At the DFT (PBEsol) level, NbWC (P3m1) shows a lowest zone-center optical phonon frequency (negative if imaginary) of 167.8 cm^-1.

According to DFT (PBEsol), an atomically thin sheet of ZrS2 has a lowest zone-center optical phonon frequency (negative if imaginary) of 159.1 cm^-1.

According to rigid-ion Morse (force field), ZrO2 (P42/nmc) (remark: doubtful) has a lowest zone-center optical phonon frequency (negative if imaginary) of 436.3 cm^-1.

According to EAM (force field), AlW3 (Pm-3n, No. 223) has a lowest zone-center optical phonon frequency (negative if imaginary) of 125.0 cm^-1.

At the GFN1-xTB (tight binding) level, GaB3N2As2 (P3m1) shows a lowest zone-center optical phonon frequency (negative if imaginary) of -104.8 cm^-1.

According to PET-OMat-S (machine-learned potential), AlInNSb (P3m1, No. 156) (+2% uniaxial strain along [0001]) has a lowest zone-center optical phonon frequency (negative if imaginary) of 58.94 cm^-1.

According to PBE+D3(BJ), Cs3HI2 (P4/mmm, No. 123) has a lowest zone-center optical phonon frequency (negative if imaginary) of -51.51 cm^-1.

According to PET-OMAD-S (machine-learned potential), CuPt-ordered InGaP2 (R3m) (+2% biaxial strain in the (0001) plane) has a lowest zone-center optical phonon frequency (negative if imaginary) of 62.31 cm^-1.

At the PET-OMAD-S (machine-learned potential) level, NbYB4 (Pmmm, No. 47) shows a lowest zone-center optical phonon frequency (negative if imaginary) of 208.8 cm^-1.

At the PET-OMat-S (machine-learned potential) level, NiW (P4/mmm) shows a lowest zone-center optical phonon frequency (negative if imaginary) of 165.4 cm^-1.

According to MACE-MPA-0 (machine-learned potential), PbSn2Si (P2_1/m, No. 11) (on the lattice of Sn2GeSi) has a lowest zone-center optical phonon frequency (negative if imaginary) of 18.21 cm^-1.

According to PET-MAD-S 1.6 (machine-learned potential), Ag3Li (Pm-3m, No. 221) has a lowest zone-center optical phonon frequency (negative if imaginary) of 81.29 cm^-1.

According to optB88-vdW, 1T-NbTe2 (P-3m1, No. 164) has a lowest zone-center optical phonon frequency (negative if imaginary) of 102.6 cm^-1.

At the SevenNet-l3i5 (machine-learned potential) level, Sn6Cu5Au (C2/m, No. 12) shows a lowest zone-center optical phonon frequency (negative if imaginary) of 22.54 cm^-1.

According to r2SCAN meta-GGA, HfO2 (P4_2/nmc, No. 137) has a lowest zone-center optical phonon frequency (negative if imaginary) of 58.20 cm^-1, a mean electronic dielectric constant ε∞ of 4.728, a long-wavelength index of refraction (isotropic average) of 2.174 and a refractive index difference ne − no of -0.111. Experimentally, HfO2 (phase not stated) has an electronic permittivity of 4 (from refractive index squared) and a refractive index of 1.95 (infrared).

According to PET-OMAD-S (machine-learned potential), beta-MoSi2 (P6_222, No. 180) (+0.8% uniaxial strain along [1-100]) has a lowest zone-center optical phonon frequency (negative if imaginary) of 183.1 cm^-1.

At the PET-OMat-S+D3(BJ) (machine-learned potential) level, an atomically thin sheet of HfSnSSe3 shows a lowest zone-center optical phonon frequency (negative if imaginary) of 38.91 cm^-1.

According to DFT (PBE), cubic TiBaO3 (Pm-3m, No. 221) has a lowest zone-center optical phonon frequency (negative if imaginary) of -247.4 cm^-1 and a mean electronic dielectric constant ε∞ of 6.782. In experiments on TiBaO3 (P4mm), the electronic permittivity is 5.8 (from n squared).

According to DFT (PBE), CoRuTaTi (P4mm, No. 99) has a lowest zone-center optical phonon frequency (negative if imaginary) of 127.2 cm^-1.

At the PBE+D3(BJ) level, Sb2Se2Te (R3m, No. 160) (-1.5% biaxial strain in the (0001) plane) shows a lowest zone-center optical phonon frequency (negative if imaginary) of 51.50 cm^-1.

According to PET-OMat-S (machine-learned potential), Nb5ZrCN5 (P3m1, No. 156) has a lowest zone-center optical phonon frequency (negative if imaginary) of 78.51 cm^-1.

At the r2SCAN meta-GGA level, cubic perovskite HfPbO3 shows a lowest zone-center optical phonon frequency (negative if imaginary) of -122.2 cm^-1.

According to PET-OMat-S (machine-learned potential), Cd2AsCl (R-3m, No. 166) has a lowest zone-center optical phonon frequency (negative if imaginary) of -51.22 cm^-1.

At the PET-MAD-S 1.6+D3(BJ) (machine-learned potential) level, B2NP (P-6m2, No. 187) shows a lowest zone-center optical phonon frequency (negative if imaginary) of -145.1 cm^-1.